Simulation summary

α-cristobalite SiO2(101) with 4.9 Si-H groups per nm², O atom (in HO2; bonded to H and O; donating an H bond to O) of reacted O3 (split into OH (with H from the slab, on Si) and HO2 (with H from the slab, on Si)), coverage 0.61 × 10¹⁴ cm⁻² by PBEsol ΔSCF on r2SCAN+rVV10 geometries (remark: not checked against measurements; other products may be lower; less sure, as electrons probably drifted into a level that the hole pulls down) → core-level O 1s binding-energy shift (relative to O bonded to 2 O in gaseous O3) -7.92 eV
tetragonal perovskite BaTiO3, Sr_Ti by DFT-HSE06 (remark: the perfect host is probably unstable at 0 K; a further charge may be stable) → highest stable charge 0.00 e, lowest stable charge -2 e
GaAlSb2 [P-4m2], P on Sb's site, an ordered alloy, with the pure elements as reservoirs by DFT-HSE06 (remark: not checked against measurements) → formation energy with Fermi level in mid gap -0.38 eV, most stable charge with Fermi level in mid gap 0.00 e, formation energy with Fermi level at valence band top (charge 0) -0.38 eV
reaction Ru(C2H5)Cp(CO)2* → RuCp(CO)2* + C2H5* on Ru(0001) precovered with 7.5 CO per nm², supercell area of 1.59 nm² by RPBE//rev-vdW-DF2 (remark: the reactant is unbound in this method, so this means little) → activation barrier from the adsorbed reactant 0.79 eV